{"formula": "freestanding 9-cation-layer (010) slab cleaved from bulk C2/m β-Ga2O3", "case": "indexed on a 12.2 × 3.0 × 5.8 Å cell, bare", "xc": "r²SCAN+rVV10", "remark": "not checked against measurements", "effective coordination number (ECoN) of cation layer 1, counted from the surface (average of the two surfaces)": 4.3}
{"formula": "free-standing La2O3 (10-10) thin film of 4 cation layers (hexagonal, P-3m1)", "case": "indexed on a 3.9 × 3.9 × 6.1 Å cell, 2×1 cell, with 2 HF taken up on each face per 48 Å² cell", "xc": "r²SCAN+rVV10", "remark": "not checked against measurements", "effective coordination number (ECoN) of cation layer 1, counted from the surface (average of the two surfaces)": 5.8, "effective coordination number (ECoN) of cation layer 2, counted from the surface (average of the two surfaces)": 6.1}